TM run on AlMo in Pm-3m, no. 221 finished: calculated E_gap = 0.00 eV
DFT-r2SCAN run on Mg2S3O in P21, no. 4 (remark: without LO-TO splitting) finished: highest Γ-point phonon frequency = 630 cm-1
DFT-r2SCAN run on C54 TiGe2 in Fddd, no. 70, -1.5% [001] uniaxial strain, lateral dimensions fixed finished: electronic density of states near the Fermi level (within about 0.2 eV) = 0.318 states/eV per atom, elastic strain energy = 3.753 meV per atom, uniaxial normal stress (compression negative) = -5.397 GPa
HISS run on RuNbTa in Fmm2, no. 42 finished: average volume per atom = 16.3 Å³/atom
DFT-PBEsol run on CoLaGe3 in I4mm, no. 107 finished: ρλ figure of merit for c-axis transport = 17.62 10⁻¹⁶ Ω m²
DFT-PBEsol run on Ti2HfO in Cmmm, no. 65 finished: lowest zone-centre optic mode frequency (negative when imaginary) = 155.9 cm-1
DFT-PBEsol run on ordered MgS0.5Te0.5 in P3m1, no. 156, -3% [0001] uniaxial strain finished: average volume per atom = 27.3 Å³/atom
r²SCAN+D3(BJ)-ATM run on Ba3SiSe4O in R3m, no. 160 finished: formation energy = -2.06 eV per atom